formula, symmetry, system, functional, remark, H2O adsorption energy (RPBE) [eV]
FeZr6Br12, R-3, (10-11) surface, RPBE, relaxed again to a c axis 12% longer than its try's, -0.51